Compound; Space group; System; Theory; E_strain [meV atom⁻¹]; Uniaxial normal stress (compression negative) [GPa]
SrCd2As2; P-3m1; +0.8% uniaxial strain along [0001]; DFT-PBEsol; 0.257; 0.576